DFT results

an individual Al atom on the (111) surface of Pt was studied in r2SCAN+rVV10 (remark: the program warned about an electronic state), where its distance to the nearest Pt atom (at its lowest site) equals 2.39 Å, its height above the clean surface's outermost atom (at its lowest site) equals 1.75 Å, its Bader charge (at its lowest site) equals 1.56 e, its magnitude of its Hirshfeld spin moment (at its lowest site) equals 0.00 μB and its energy in the hcp hollow less that in the fcc hollow equals -0.047 eV.
Within r2SCAN+rVV10, a lone Pt adatom on a single pseudomorphic Pt layer supported on Ir(111) (remark: the added element's arrangement is assumed) is found to have a distance to the nearest Pt atom (at the easiest hop's saddle) of 2.52 Å, a height above the clean surface's outermost atom (at the easiest hop's saddle) of 2.04 Å, a Bader charge (at the easiest hop's saddle) of -0.08 e and a magnitude of its Hirshfeld spin moment (at the easiest hop's saddle) of 0.00 μB.